## α-niobium(IV) oxide (I41/a), H_i^{×}, 48 atoms per supercell
r²SCAN results
maximum host-atom displacement: 0.401 angstrom